Relaxed structures from a DFT study of Ag on Si's site in SiO2 (P3221)

They can include metastable forms and reference structures, such as a clean host or a free molecule. Learned potentials proposed many of the starting structures, and made any amorphous part.

A periodic cell (AgO96Si47, charge -3), relaxed in HSE06:
144
Lattice="-12.2981 4.2602 0 -2.4596 -12.7805 0 7.3788 4.2602 10.8321" pbc="T T T"
Si -6.092 -10.53 0.002
Si -8.538 -6.308 0.028
Si -13.421 -6.243 0.013
Si -3.607 -6.241 0.013
Si -8.62 2.259 0.053
O -12.054 2.593 0.637
O -4.675 -10.295 0.737
O -11.972 -6.054 0.678
O -7.109 -6.022 0.714
O -2.203 -5.937 0.722
O -9.567 -1.839 0.658
O -4.708 -1.703 0.674
O -7.167 2.477 0.704
O -2.26 -2.382 0.962
O -2.175 -10.994 1.132
O -9.552 -6.9 1.131
O -4.641 -6.788 1.122
O -7.119 -2.615 1.101
O -12.08 -2.438 1.058
O -4.694 1.788 1.129
O -9.632 1.833 1.231
Si -3.609 -10.786 1.84
Si -10.982 -6.626 1.82
Si -6.059 -6.519 1.827
Si -1.155 -6.468 1.847
Si -8.554 -2.377 1.809
Si -3.627 -2.166 1.784
Si -11.11 2.041 1.822
Si -6.122 1.994 1.836
O -11.596 -8.007 2.395
O -1.695 -7.864 2.434
O -9.01 -3.786 2.408
O -4.132 -3.558 2.43
O 0.632 -3.615 2.389
O -6.564 -7.9 2.481
O -6.607 0.626 2.513
O -1.571 0.608 2.53
O -8.392 -1.222 2.92
O -3.568 -1.005 2.888
O -3.516 -9.645 2.975
O -10.833 -5.607 3.018
O -5.902 -5.406 2.975
O -1.134 -5.361 3.016
O 1.253 -1.146 3.025
O -6.01 3.149 2.968
Si -0.519 -3.951 3.501
Si -7.532 -8.498 3.624
Si -2.577 -8.504 3.617
Si -10.119 -4.228 3.561
Si -4.983 -4.244 3.617
O -1.565 -2.709 3.638
Si -10.033 4.217 3.618
Si -7.521 -0.097 3.659
Si -2.543 -0.033 3.674
O -11.17 -3.13 3.801
O -8.439 -7.323 4.237
O -3.472 1.179 4.235
O -3.524 -7.395 4.288
O -5.959 -3.19 4.33
O -8.467 1.06 4.264
O 1.38 1.119 4.288
O -1.644 -9.157 4.747
O -3.977 -4.871 4.71
O -6.483 -0.679 4.745
O -9.05 3.569 4.715
O -9.158 -4.814 4.777
O -4.155 3.644 4.789
O -1.724 -0.665 4.886
O -0.086 -3.753 5.036
Si -1.079 -2.222 5.238
Ag 1.219 -5.733 5.278
Si -8.572 -6.168 5.374
Si -3.516 -6.244 5.43
Si -8.58 2.185 5.404
Si -3.609 2.258 5.408
Si 1.312 2.263 5.425
Si -6.004 -2.038 5.473
O -8.967 -1.341 5.924
O -7.107 -5.938 6.024
O -4.5 -1.772 5.997
O -2.082 -6.089 6.091
O 0.208 -1.57 6.096
O -7.13 2.444 6.067
O -2.185 2.51 6.112
O 2.765 2.454 6.06
O -2.117 -2.725 6.423
O -4.63 -6.656 6.532
O -4.642 1.741 6.533
O -7.061 6.018 6.545
O 2.678 -2.472 6.551
O 0.292 1.834 6.602
O -6.846 -2.525 6.752
O 0.371 -6.979 6.992
Si -3.497 -2.341 7.123
Si -8.408 -2.113 7.138
Si -6.087 -6.441 7.164
Si 1.21 -2.205 7.172
Si -6.083 1.993 7.201
Si 3.795 2.018 7.209
Si -1.083 -6.593 7.311
Si -1.166 2.003 7.256
O -9.09 -3.494 7.709
O -4.107 -3.66 7.838
O -4.12 4.935 7.79
O -1.918 -7.86 7.934
O 0.731 -3.579 7.86
O -6.543 0.629 7.905
O -1.618 0.605 7.9
O 3.302 0.635 7.884
O -3.393 -1.229 8.302
O 3.883 3.147 8.342
O -5.977 3.158 8.314
O -6.023 -5.36 8.361
O -1.193 -5.38 8.435
O 1.385 -1.11 8.367
O 3.962 -5.467 8.524
O -1.185 3.075 8.459
Si 2.342 -8.416 8.874
Si -0.167 -4.287 8.989
Si -5.059 -4.235 8.997
Si -2.564 -0.06 9.018
Si 2.324 0.016 9.007
Si -5.011 4.273 8.959
Si -7.458 -0.005 9.075
Si -0.285 4.251 9.098
O 1.407 1.183 9.629
O 1.42 -7.425 9.739
O -5.957 -3.084 9.673
O -1.049 -3.128 9.689
O 3.919 -3.097 9.697
O -3.545 1.053 9.658
O -5.923 5.393 9.656
O -1.252 5.328 9.806
O 5.827 3.694 9.96
O 0.811 -4.901 10.136
O -4.044 3.594 10.055
O -4.163 -4.897 10.17
O -1.682 -0.662 10.227
O -6.484 -0.558 10.244
O 3.224 -0.617 10.189
O 0.677 3.629 10.236
Si 6.218 2.341 10.718
Si -3.615 2.218 10.784
Si 1.255 2.253 10.83

A periodic cell (AgO96Si47, charge -1), relaxed in HSE06:
144
Lattice="-12.2981 4.2602 0 -2.4596 -12.7805 0 7.3788 4.2602 10.8321" pbc="T T T"
O -4.461 -10.677 0.045
Si -3.597 -6.326 0.021
Si -11.054 -2.044 0.039
Si -6.06 -2.017 0.007
Si -8.55 2.265 0.006
Si -1.249 -1.939 0.103
O -11.756 -5.902 0.405
O -7.009 -6.028 0.625
O -2.152 -6.06 0.665
O -4.651 -1.789 0.74
O -9.619 -1.75 0.704
O -7.108 2.496 0.667
O -12.063 2.583 0.673
O -4.599 1.884 1.025
O -9.446 -6.797 1.146
O -7.134 -2.521 1.097
O -9.593 1.813 1.148
O -1.859 -10.242 1.231
O -4.584 -6.808 1.201
O -12.046 -2.602 1.187
O -2.192 -2.382 1.336
Si -10.938 -6.466 1.674
Ag -3.632 -10.743 1.805
Si -6.049 -6.558 1.805
Si -8.547 -2.23 1.805
Si -6.017 2.013 1.75
Si -11.035 2.079 1.805
Si -1.189 -6.56 1.86
Si -3.683 -2.278 1.936
O -11.593 -7.81 2.275
O -6.564 -7.952 2.41
O -6.476 0.614 2.423
O -2.494 0.753 2.38
O -4.143 -3.735 2.464
O -9.002 -3.6 2.513
O 0.772 -3.563 2.462
O -1.786 -7.852 2.586
O -10.877 -5.384 2.87
O -1.062 -5.373 2.943
O -8.428 -1.062 2.906
O 1.34 -1.039 2.938
O -5.968 3.097 2.945
O -6.027 -5.461 2.986
O -3.763 -1.287 3.205
Si -9.989 4.376 3.507
O -3.275 -9.992 3.566
Si -7.475 -8.565 3.589
Si -9.975 -4.278 3.604
Si -5.083 -4.331 3.634
Si -0.141 -4.24 3.604
Si -7.455 0.034 3.572
Si -2.883 -0.008 3.707
Si -2.534 -8.6 3.814
O -8.381 -7.406 4.24
O -10.934 -3.157 4.244
O -8.348 1.212 4.211
O 1.435 1.244 4.223
O -6.004 -3.169 4.257
O -1.082 -3.134 4.284
O -3.579 -7.513 4.428
O -1.682 -0.6 4.639
O -8.992 3.73 4.595
O 0.819 -4.894 4.723
O -6.607 -0.662 4.747
O -3.779 0.938 4.659
O -4.067 3.581 4.72
O -4.188 -4.972 4.806
O -9.085 -4.947 4.773
O -1.417 -8.965 4.946
Si -8.5 2.382 5.31
Si -8.506 -6.308 5.409
Si 1.293 -6.282 5.385
Si -6.099 -2.037 5.402
Si -1.188 -1.944 5.366
Si 1.371 2.312 5.429
Si -3.665 -6.327 5.503
Si -3.654 2.264 5.549
O -9.552 -1.805 6.033
O 0.254 -1.663 6.029
O -7.078 2.735 5.984
O -7.073 -6.019 6.083
O -2.207 -6.018 6.104
O -4.675 -1.761 6.09
O 2.842 2.388 6.073
O -2.185 2.495 6.148
O 2.743 -2.357 6.438
O 0.275 -6.749 6.537
O -7.113 -2.564 6.54
O -2.199 -2.444 6.524
O 0.323 1.801 6.549
O -7.014 5.911 6.568
O -4.657 -6.76 6.706
O -4.661 2.046 6.784
Si 1.3 -2.192 7.135
Si -1.158 -6.508 7.221
Si -8.554 -2.288 7.204
Si -3.632 -2.224 7.221
Si 3.834 1.887 7.221
Si -1.115 2.007 7.238
Si -6.19 2.207 7.221
Si -6.125 -6.478 7.308
O 0.809 -3.603 7.736
O -6.815 0.803 7.659
O -1.666 -7.869 7.906
O 3.204 -7.896 7.893
O -4.157 -3.574 7.918
O 3.312 0.513 7.874
O -1.596 0.621 7.902
O -4.244 4.969 8.005
O -1.059 -5.355 8.338
O 3.856 -5.377 8.294
O -6.061 -5.309 8.413
O -3.511 -1.089 8.352
O 1.375 -1.141 8.359
O 3.896 2.997 8.369
O -1.034 3.113 8.41
O -6.204 3.24 8.459
Si -0.061 -4.247 8.939
Si -7.507 0.039 8.894
Si 2.237 -8.549 9.014
Si -2.56 0.006 9.04
Si 2.342 -0.045 9.034
Si -5.095 -4.2 9.076
Si -5.186 4.295 9.132
Si -0.121 4.263 9.057
O 1.099 -7.512 9.496
O -0.974 -3.116 9.637
O 3.857 -3.205 9.722
O -3.497 1.134 9.695
O 1.454 1.137 9.67
O -1.085 5.367 9.72
O -6.012 -3.1 9.803
O -6.297 -0.515 9.785
O -6.107 5.396 9.847
O 0.923 -4.914 10.014
O -4.118 -4.887 10.158
O 3.231 -0.702 10.203
O -1.627 -0.642 10.186
O -4.249 3.578 10.231
O 0.828 3.633 10.199
O 5.589 3.643 10.219
Si 1.341 -6.362 10.628
Si -5.925 -1.765 10.736
Si -1.081 -2.021 10.809

A periodic cell (AgO96Si47, charge +1, net moment 2 μB), relaxed in HSE06:
144
Lattice="-12.2981 4.2602 0 -2.4596 -12.7805 0 7.3788 4.2602 10.8321" pbc="T T T"
Si -3.603 -6.278 0.024
Si -11.011 -2.023 0.008
Si -1.229 -2.023 0.069
O -4.541 -10.305 0.426
O -11.642 -5.943 0.441
O -6.967 -6.011 0.586
O -7.088 2.456 0.634
O -2.149 -5.99 0.654
O -9.571 -1.751 0.664
O -4.653 -1.761 0.675
O -12.08 2.537 0.713
O -7.108 -2.5 1.131
O -9.577 1.769 1.119
O -4.571 -6.783 1.218
O -9.353 -6.738 1.243
O -12.015 -2.556 1.16
O -2.231 -2.5 1.24
O -4.601 1.842 1.151
O -1.549 -10.696 1.355
Si -10.853 -6.473 1.764
Si -6.054 -6.546 1.805
Si -1.154 -6.505 1.806
Si -3.718 -2.356 1.845
Si -8.542 -2.237 1.805
Ag -0.758 1.322 1.807
Si -11.003 2.027 1.805
Si -6.079 2.011 1.805
O -2.253 0.257 2.262
O -6.591 -7.949 2.391
O -11.467 -7.834 2.371
O -4.237 -3.786 2.368
O -1.746 -7.869 2.461
O -9.032 -3.61 2.479
O 0.805 -3.596 2.494
O -6.528 0.611 2.451
O -10.901 -5.366 2.935
O -8.448 -1.103 2.946
O 1.388 -1.043 2.895
O -6.06 -5.488 3.025
O -1.035 -5.408 2.976
O -6.028 3.131 2.956
O -3.56 -9.727 3.175
O -3.782 -1.405 3.167
Si -9.924 4.319 3.54
Si -7.512 -8.534 3.586
Si -5.127 -4.315 3.612
Si -0.12 -4.259 3.635
Si -9.967 -4.246 3.623
Si -7.492 0.008 3.602
Si -2.579 -8.446 3.689
Si -2.88 -0.18 3.697
O -6.026 -3.141 4.243
O -8.411 1.171 4.228
O 1.405 1.166 4.208
O -8.409 -7.385 4.259
O -3.562 -7.365 4.321
O -10.903 -3.12 4.292
O -1.086 -3.146 4.277
O -3.701 1.031 4.342
O -1.746 -0.654 4.739
O -4.096 3.595 4.71
O -9.008 3.677 4.691
O -1.684 -9.163 4.798
O -9.049 -4.897 4.775
O -4.169 -4.873 4.785
O 0.825 -4.874 4.786
O -6.586 -0.635 4.768
Si -8.515 -6.271 5.417
Si 1.324 -6.255 5.445
Si -6.067 -2.019 5.404
Si -1.171 -2.008 5.413
Si -3.644 2.23 5.427
Si 1.325 2.224 5.422
Si -8.511 2.303 5.371
Si -3.647 -6.225 5.472
O 0.285 -1.709 6.024
O -2.15 2.419 6
O -7.071 2.574 6.035
O -7.079 -6.009 6.091
O -2.175 -5.992 6.071
O -9.534 -1.763 6.126
O -4.612 -1.769 6.054
O 2.768 2.479 6.068
O 2.752 -2.442 6.511
O 0.302 1.709 6.547
O -4.635 -6.728 6.64
O 0.289 -6.742 6.582
O -7.06 -2.511 6.576
O -2.152 -2.502 6.59
O -4.623 1.85 6.643
O -7.069 5.998 6.565
Si -1.164 -6.495 7.222
Si -3.612 -2.259 7.222
Si 1.301 -2.221 7.17
Si -1.155 1.967 7.192
Si 3.783 1.976 7.221
Si -6.107 2.066 7.221
Si -6.1 -6.492 7.274
Si -8.497 -2.273 7.25
O 0.774 -3.608 7.804
O -6.66 0.672 7.8
O -1.677 -7.877 7.861
O -9.002 -3.662 7.896
O -4.135 -3.641 7.856
O -1.668 0.603 7.866
O 3.266 0.605 7.876
O -4.174 4.92 7.931
O -1.078 3.12 8.315
O -6.037 -5.358 8.422
O -1.093 -5.369 8.375
O 3.907 -5.444 8.441
O -3.534 -1.145 8.387
O 1.373 -1.131 8.352
O 3.856 3.107 8.373
O -6.066 3.155 8.407
Si 2.338 -8.552 9.02
Si -5.051 -4.245 9.034
Si -0.156 -4.21 8.973
Si -7.479 0.014 9.016
Si -2.591 -0.01 9.039
Si 2.317 -0.017 9.025
Si -0.157 4.25 8.997
Si -5.111 4.266 9.071
O 1.405 -7.38 9.645
O 3.863 -3.171 9.732
O -5.937 -3.074 9.711
O -1.066 -3.082 9.658
O -3.528 1.132 9.674
O 1.394 1.131 9.667
O -6.054 5.383 9.75
O -1.103 5.373 9.658
O 0.789 -4.853 10.124
O -6.413 -0.537 10.101
O -4.105 -4.889 10.166
O 3.23 -0.666 10.183
O -1.638 -0.607 10.198
O -4.181 3.614 10.214
O 0.782 3.625 10.15
O 5.673 3.63 10.235
Si 1.232 -6.246 10.754
Si -1.072 -1.972 10.831
Si -5.78 -1.853 10.753
Si 1.288 2.251 10.819
Si -1.163 6.499 10.808

A periodic cell (AgO96Si47, net moment 1 μB), relaxed in HSE06:
144
Lattice="-12.2981 4.2602 0 -2.4596 -12.7805 0 7.3788 4.2602 10.8321" pbc="T T T"
Si -3.612 -6.268 0.02
Si -11.028 -2.022 0.013
Si -1.237 -1.994 0.078
O -4.492 -10.241 0.388
O -11.678 -5.919 0.44
O -6.981 -5.999 0.593
O -2.155 -5.976 0.639
O -4.659 -1.774 0.683
O -9.592 -1.747 0.681
O -12.074 2.539 0.7
O -7.088 2.467 0.65
O -7.12 -2.507 1.119
O -9.579 1.777 1.125
O -4.579 -6.752 1.216
O -9.382 -6.747 1.212
O -12.039 -2.567 1.15
O -4.585 1.886 1.163
O -2.226 -2.464 1.264
O -1.637 -10.557 1.385
Si -10.877 -6.464 1.742
Ag -3.364 -11.205 1.806
Si -6.06 -6.538 1.804
Si -1.183 -6.521 1.804
Si -8.546 -2.232 1.804
Si -11.011 2.037 1.804
Si -6.054 2.027 1.805
Si -3.715 -2.329 1.867
O -2.329 0.403 2.225
O -11.504 -7.821 2.345
O -6.615 -7.927 2.392
O -1.795 -7.863 2.446
O -4.218 -3.765 2.397
O -9.021 -3.604 2.49
O 0.796 -3.593 2.484
O -6.51 0.625 2.459
O -10.887 -5.369 2.926
O -8.443 -1.084 2.928
O 1.384 -1.051 2.909
O -6.067 -5.47 3.015
O -1.047 -5.405 2.958
O -6.039 3.142 2.969
O -3.638 -9.748 3.219
O -3.787 -1.362 3.168
Si -9.947 4.338 3.531
Si -7.518 -8.523 3.589
Si -5.114 -4.324 3.621
Si -0.138 -4.256 3.618
Si -9.968 -4.246 3.622
Si -2.878 -0.113 3.649
Si -7.487 0.022 3.596
Si -2.611 -8.538 3.653
O -8.404 1.185 4.224
O 1.402 1.182 4.215
O -8.412 -7.37 4.265
O -6.017 -3.159 4.266
O -10.908 -3.114 4.269
O -1.099 -3.14 4.261
O -3.577 -7.451 4.35
O -3.719 1.032 4.391
O -1.725 -0.629 4.667
O -4.107 3.614 4.719
O -9.001 3.699 4.664
O -1.571 -9.089 4.761
O -9.06 -4.89 4.788
O -4.164 -4.929 4.774
O 0.803 -4.874 4.772
O -6.612 -0.649 4.769
Si -8.517 -6.262 5.427
Si 1.308 -6.254 5.426
Si -6.096 -2.028 5.414
Si -1.191 -1.979 5.374
Si -8.517 2.329 5.354
Si -3.651 2.252 5.442
Si 1.34 2.283 5.395
Si -3.649 -6.287 5.465
O 0.258 -1.699 6.017
O -2.173 2.457 6.039
O -7.084 2.611 6.029
O -7.08 -5.992 6.1
O -2.187 -6.016 6.078
O -9.549 -1.754 6.099
O -4.655 -1.757 6.078
O 2.791 2.473 6.057
O -2.187 -2.467 6.544
O 2.734 -2.41 6.484
O 0.305 1.789 6.528
O 0.286 -6.752 6.566
O -7.1 -2.531 6.573
O -7.058 5.995 6.58
O -4.644 -6.739 6.654
O -4.639 1.89 6.66
Si -1.161 -6.504 7.22
Si -8.536 -2.263 7.247
Si -3.627 -2.232 7.221
Si 1.284 -2.209 7.153
Si -1.145 2.003 7.194
Si 3.785 1.971 7.22
Si -6.128 2.099 7.22
Si -6.102 -6.474 7.288
O 0.785 -3.604 7.787
O -6.691 0.706 7.781
O -1.669 -7.88 7.875
O 3.223 -7.886 7.913
O -4.143 -3.596 7.898
O -1.631 0.626 7.868
O 3.261 0.593 7.86
O -4.193 4.951 7.957
O 1.356 -1.122 8.341
O -1.08 3.135 8.342
O -1.071 -5.37 8.362
O 3.883 -5.406 8.402
O -6.031 -5.33 8.424
O -3.525 -1.103 8.363
O 3.847 3.083 8.383
O -6.092 3.183 8.412
Si 2.277 -8.536 9.046
Si -0.105 -4.24 8.975
Si -7.498 0.031 8.999
Si -2.57 0.008 9.027
Si 2.308 -0.012 9.013
Si -0.151 4.263 9.014
Si -5.064 -4.215 9.068
Si -5.132 4.283 9.087
O 1.283 -7.441 9.679
O 3.849 -3.154 9.722
O -1.024 -3.115 9.667
O -3.506 1.145 9.672
O 1.392 1.144 9.653
O -1.094 5.391 9.669
O -5.967 -3.077 9.775
O -6.077 5.388 9.777
O -6.407 -0.521 10.05
O 0.866 -4.885 10.09
O -4.105 -4.876 10.18
O 3.216 -0.656 10.176
O -1.63 -0.626 10.175
O -4.198 3.614 10.216
O 0.777 3.633 10.171
O 5.659 3.64 10.226
Si 1.325 -6.265 10.787
Si -1.072 -1.99 10.82
Si -5.836 -1.821 10.793
Si 1.288 2.252 10.819
Si -1.159 6.515 10.823

A periodic cell (AgO96Si47, charge -2, net moment 1 μB), relaxed in HSE06:
144
Lattice="-12.2981 4.2602 0 -2.4596 -12.7805 0 7.3788 4.2602 10.8321" pbc="T T T"
Si -3.599 -6.288 0.027
Si -13.185 -6.112 0.002
Si -11.055 -2.037 0.025
Si -6.075 -1.997 0
Si -8.539 2.251 0
Si -1.275 -1.98 0.093
O -4.455 -10.272 0.227
O -11.582 -5.95 0.332
O -6.969 -5.99 0.584
O -2.148 -5.997 0.654
O -9.62 -1.748 0.696
O -4.673 -1.747 0.738
O -12.101 2.54 0.702
O -7.094 2.453 0.659
O -7.141 -2.5 1.098
O -9.601 1.789 1.12
O -4.558 1.902 1.119
O -9.347 -6.733 1.24
O -4.581 -6.736 1.22
O -12.053 -2.597 1.16
O -2.253 -2.519 1.26
O -1.477 -10.652 1.418
Si -10.879 -6.46 1.698
Ag -3.32 -11.284 1.804
Si -1.204 -6.571 1.837
Si -6.059 -6.54 1.804
Si -8.554 -2.219 1.804
Si -6 2.02 1.772
Si -11.029 2.068 1.804
Si -3.718 -2.326 1.911
O -2.329 0.217 2.19
O -11.444 -7.825 2.349
O -6.628 -7.918 2.389
O -4.248 -3.789 2.369
O -6.476 0.622 2.449
O -1.822 -7.879 2.49
O -9.016 -3.582 2.511
O 0.797 -3.568 2.489
O -1.031 -5.408 2.949
O -10.903 -5.343 2.871
O -8.429 -1.059 2.913
O 1.397 -1.028 2.907
O -6.08 -5.477 3.025
O -6.025 3.125 2.955
O -3.809 -1.462 3.276
O -3.63 -9.794 3.381
Si -9.94 4.378 3.516
Si -7.507 -8.544 3.582
Si -9.985 -4.255 3.609
Si -5.131 -4.316 3.613
Si -0.134 -4.257 3.609
Si -2.867 -0.155 3.607
Si -7.46 0.038 3.584
Si -2.696 -8.595 3.688
O -6.048 -3.143 4.232
O -8.384 1.197 4.21
O 1.449 1.226 4.224
O -8.413 -7.405 4.278
O -3.563 -7.356 4.329
O -10.917 -3.132 4.282
O -1.089 -3.149 4.269
O -3.714 0.998 4.369
O 0.824 -4.877 4.75
O -1.75 -0.637 4.707
O -4.106 3.597 4.716
O -9.006 3.705 4.655
O -1.558 -8.999 4.821
O -9.075 -4.924 4.76
O -4.2 -4.87 4.805
O -6.616 -0.644 4.775
Si -8.526 2.337 5.343
Si -8.526 -6.284 5.423
Si 1.299 -6.258 5.426
Si -6.104 -2.035 5.404
Si -1.201 -1.98 5.376
Si -3.64 2.219 5.405
Si 1.326 2.344 5.379
Si -3.654 -6.245 5.455
O 0.246 -1.692 6.026
O -7.095 -6.005 6.103
O -2.203 -5.951 6.089
O -9.558 -1.77 6.095
O -4.678 -1.78 6.099
O -2.21 2.439 6.097
O 2.783 2.499 6.064
O -7.109 2.604 6.051
O -7.121 -2.569 6.537
O -2.188 -2.501 6.54
O 2.713 -2.419 6.458
O 0.307 1.799 6.517
O 0.262 -6.716 6.565
O -4.66 1.868 6.614
O -7.071 5.998 6.58
O -4.644 -6.714 6.652
Si -1.184 -6.463 7.22
Si -8.538 -2.273 7.245
Si -3.62 -2.244 7.22
Si 1.276 -2.207 7.153
Si -1.136 2 7.196
Si 3.772 1.994 7.22
Si -6.123 2.091 7.22
Si -6.1 -6.466 7.288
O 0.763 -3.592 7.789
O -6.661 0.713 7.827
O 3.214 -7.883 7.924
O -1.688 -7.842 7.876
O -4.113 -3.612 7.901
O -1.588 0.625 7.904
O 3.266 0.606 7.861
O -4.175 4.964 7.983
O 3.918 -5.384 8.344
O -3.493 -1.096 8.342
O 1.374 -1.115 8.338
O -1.061 3.135 8.345
O -6.031 -5.316 8.414
O -1.118 -5.324 8.352
O 3.828 3.103 8.377
O -6.074 3.202 8.39
Si -0.138 -4.215 8.986
Si -7.475 0.004 9.036
Si -2.559 0.012 9.037
Si 2.332 -0.015 9.018
Si -0.143 4.27 9.015
Si 2.231 -8.494 9.062
Si -5.058 -4.207 9.065
Si -5.134 4.296 9.097
O 1.198 -7.408 9.619
O -1.056 -3.054 9.636
O 3.863 -3.163 9.725
O -5.947 -3.06 9.734
O 1.429 1.14 9.681
O -3.508 1.151 9.666
O -1.102 5.371 9.691
O -6.079 5.395 9.786
O 0.778 -4.849 10.112
O -6.38 -0.541 10.072
O -4.101 -4.888 10.172
O 3.246 -0.674 10.163
O -1.627 -0.591 10.209
O -4.218 3.603 10.231
O 0.798 3.632 10.159
O 5.597 3.621 10.217
Si 1.418 -6.219 10.753
Si -1.07 -1.971 10.828

A periodic cell (AgO96Si47, charge -2, net moment 1 μB), relaxed in HSE06:
144
Lattice="-12.2981 4.2602 0 -2.4596 -12.7805 0 7.3788 4.2602 10.8321" pbc="T T T"
Si -3.578 -6.229 0.031
Si -8.626 2.226 0.098
O -11.958 -6.074 0.647
O -7.113 -6.07 0.59
O -4.672 -1.659 0.615
O -7.126 2.432 0.646
O -4.647 -10.268 0.66
O -9.556 -1.77 0.668
O -12.016 2.539 0.656
O -2.189 -5.911 0.764
O -2.167 -10.983 1.131
O -9.546 -6.908 1.118
O -4.638 -6.747 1.131
O -7.094 -2.526 1.07
O -12.052 -2.424 1.117
O -2.222 -2.377 1.052
O -4.648 1.74 1.087
O -9.584 1.925 1.347
Si -3.611 -10.741 1.798
Si -10.974 -6.609 1.809
Si -6.093 -6.499 1.759
Si -8.526 -2.32 1.793
Si -3.648 -2.16 1.756
Si -6.08 1.971 1.789
Si -1.134 -6.426 1.898
Si -11.093 2.046 1.892
O -11.59 -7.96 2.438
O -6.571 -7.874 2.443
O -8.974 -3.752 2.353
O -4.184 -3.537 2.396
O -1.661 -7.846 2.46
O 0.703 -3.605 2.477
O -6.557 0.606 2.481
O -1.639 0.665 2.481
O -3.536 -9.601 2.929
O -6.032 -5.335 2.87
O -8.36 -1.205 2.94
O -3.545 -1.053 2.922
O -5.973 3.131 2.913
O -10.828 -5.529 2.957
O 1.203 -1.075 3.039
O -1.068 -5.346 3.075
Si -10.034 -4.218 3.526
Si -5.104 -4.205 3.543
Si -7.534 -8.492 3.577
Si -2.595 -8.476 3.603
Si -7.482 -0.065 3.644
Si -2.614 0.058 3.619
Si -10.054 4.255 3.637
Si -0.19 -4.144 3.759
O -11.012 -3.081 3.91
O -1.246 -2.908 4.088
O -8.474 -7.342 4.185
O -3.548 -7.347 4.235
O -8.414 1.1 4.246
O -3.564 1.225 4.199
O -6.044 -3.113 4.253
O 1.364 1.154 4.318
O -4.166 -4.851 4.673
O -9.096 -4.827 4.73
O -9.083 3.586 4.735
O -1.726 -9.146 4.773
O -6.466 -0.617 4.775
O -4.161 3.69 4.768
O -1.759 -0.522 4.853
O 0.589 -4.396 5.077
Si -8.583 -6.205 5.335
Si -3.649 -6.205 5.368
Si -5.979 -2.005 5.432
Si -1.176 -1.948 5.378
Si -8.553 2.213 5.391
Si -3.637 2.303 5.394
Si 1.271 2.293 5.457
Ag 1.428 -6.289 5.795
O -4.452 -1.811 5.929
O -8.904 -1.498 5.859
O -7.14 -5.972 6.016
O 0.282 -1.672 6.019
O -2.261 -5.891 6.08
O -7.11 2.504 6.056
O -2.191 2.507 6.067
O 2.72 2.499 6.099
O -4.702 -6.718 6.478
O -4.641 1.795 6.545
O -7.103 6.006 6.484
O -0.066 -7.302 6.646
O -2.077 -2.496 6.613
O 2.744 -2.508 6.555
O 0.257 1.829 6.632
O -6.751 -2.492 6.767
Si -1.328 -6.587 7.216
Si -6.128 -6.473 7.157
Si -3.561 -2.281 7.188
Si 1.273 -2.253 7.152
Si -8.305 -2.153 7.155
Si -6.089 2.032 7.205
Si -1.22 1.985 7.248
Si 3.785 2.026 7.198
O -9.018 -3.517 7.729
O -1.713 0.574 7.847
O -4.159 4.922 7.816
O -2.229 -7.737 7.913
O -4.1 -3.646 7.856
O 0.777 -3.593 7.878
O 3.307 0.646 7.876
O -6.552 0.652 7.877
O -6.025 -5.367 8.326
O -1.067 -5.441 8.346
O -3.592 -1.147 8.343
O 1.398 -1.11 8.306
O 3.948 3.153 8.333
O -6.009 3.161 8.355
O 3.964 -5.43 8.467
O -1.263 3.023 8.483
Si 2.407 -8.438 8.91
Si -5.055 -4.271 8.996
Si -0.163 -4.289 8.974
Si -2.647 -0.034 9.019
Si 2.336 -0.001 8.986
Si -5.052 4.285 8.998
Si -7.436 0.009 9.063
Si -0.399 4.23 9.113
O 1.451 -7.362 9.63
O -1.126 -3.173 9.628
O 1.416 1.152 9.628
O -5.967 -3.143 9.689
O 3.951 -3.11 9.736
O -3.548 1.116 9.69
O -5.971 5.42 9.666
O -1.355 5.21 9.955
O -4.14 -4.965 10.131
O -4.093 3.636 10.114
O 0.733 3.635 10.1
O 5.83 3.708 10.053
O 0.779 -4.883 10.152
O -1.733 -0.696 10.17
O -6.46 -0.595 10.195
O 3.248 -0.632 10.158
Si 1.304 -6.261 10.791
Si -1.194 -2.077 10.799
Si -6.031 -2.007 10.83
Si -3.619 2.268 10.827
Si 1.281 2.28 10.772
Si 6.237 2.328 10.776
